DFT results

rev-vdW-DF2 with HSE06 band edges gives the C interstitial (C_i) in Ga3AlP4 (space group P-43m) (ordered structure, atoms exchanged with the bulk elements) (remark: a lower state may be missing; not checked against measurements) a defect formation energy E^f for a mid-gap Fermi level of 4.58 eV and an energetically most favorable charge state, Fermi level halfway between VBM and CBM of 0.00 e. r²SCAN with HSE06 band edges gives a C substitutional on Se (C_Se) in MgZn3Se4 (space group P-43m) (ordered structure, atoms exchanged with the bulk elements) (remark: not checked against measurements) a defect formation energy E^f for a mid-gap Fermi level of 5.59 eV and an energetically most favorable charge state, Fermi level halfway between VBM and CBM of -1 e. HSE06 gives the P interstitial (P_i) in tetragonal barium titanium oxide (Δμi = 0 for all elements, relative to the elemental phases) (remark: the perfect host is probably unstable at 0 K; a lower state may be missing; an unsure finite-size correction; not checked against measurements) a defect formation energy E^f for a mid-gap Fermi level of -0.12 eV. HSE06 gives the F interstitial (F_i) in cubic lanthanum(III) oxide (space group Ia-3) (Δμi = 0 for all elements, relative to the elemental phases) (remark: a lower state may be missing; not checked against measurements) a defect formation energy E^f for a mid-gap Fermi level of -3.93 eV, an energetically most favorable charge state, Fermi level halfway between VBM and CBM of -1 e and an energy of formation for net charge -1 with the electron chemical potential at the VBM of -1.46 eV.